DFT results

- sapphire (Al2O3), lanthanum incorporated on the aluminum sublattice, charge +2, spin 1, about C1 symmetry, nucleus: O with 4 Al at 1.86 to 1.99 Å, 2.57 Å from the atom with the most spin: HSE06 hybrid DFT site-projected net spin of p character (PAW sphere) 0.030 electrons
- monoclinic ZrO2, aluminum incorporated on the zirconium sublattice, charge +1, spin 1, about C1 symmetry, nucleus: O with 3 Zr at 2.03 to 2.21 Å, 2.73 Å from the atom with the most spin: HSE06 hybrid DFT (remark: a lower, rearranged state exists) site-projected net spin of p character (PAW sphere) 0.045 electrons
- alpha-quartz SiO2 (space group P3221), Sn on Si's site next to interstitial H, charge 0, spin 1/2, about C1 symmetry, nucleus: O with 2 Si at 1.62 Å, 2.97 Å from the atom with the most spin: HSE06 hybrid DFT site-projected net spin of p character (PAW sphere) 0.031 electrons
- monoclinic HfO2 (space group P21/c), interstitial H next to interstitial N, charge -1, spin 1/2, about C1 symmetry, nucleus: O with 1 N at 2.06 Å, 3 Hf at 2.09 to 2.15 Å and 1 H at 2.26 Å, 2.06 Å from the atom with the most spin: HSE06 hybrid DFT (remark: this charge is never the stable one) site-projected net spin of p character (PAW sphere) 0.296 electrons